Simulation summary

When In5RuY (P4/mmm) is calculated with r²SCAN, the ρλ product along the least favorable axis is 21.2 ×10⁻¹⁶ Ω m².